Simulation summary

With r2SCAN meta-GGA, we obtain for Fe on Hf's site in HfO2 in Pca21 (remark: this charge state isn't settled) a Bader charge on Fe for defect charge state q = -4 of 0.61 e. Calculations on a top Fe atom (originally bonded to 5 F) carrying 2 acac (the surface has 2 F fewer) on FeF3(01-12), fivefold site (simulation cell with a 1.33 nm² cross-section parallel to the surface) with r2SCAN+rVV10 (remark: a state may be metastable; crowded by its periodic images) yield a Bader charge on Fe of 2.05 e, a total ligand charge by Bader partitioning of -0.93 e, a Δz of the Fe atom (positive outward) of 0.33 Å, a shortest surface bond of the Fe atom of 1.92 Å and a number of remaining Fe–surface bonds of 4. With r2SCAN meta-GGA, we obtain for Fe(Al) in luzonite Ga3AlAs4 (atomically ordered alloy) a Bader charge on Fe for defect charge state q = 0 of 0.85 e and a Bader charge on Fe for defect charge state q = -1 of 0.73 e.